Calculated properties

LaCuSnSeS2 (Cmcm) was studied in DFT-r2SCAN, where its calculated smallest direct band-gap energy Eg,dir equals 1.71 eV and its calculated energy gap including spin-orbit interaction equals 1.50 eV. Within DFT-HSE06, Cu2HfSe3 (P21/m) is found to have a calculated smallest direct band-gap energy Eg,dir of 1.15 eV, a calculated energy gap including spin-orbit interaction of 1.12 eV and a calculated min. direct gap (incl. SOC) of 1.15 eV.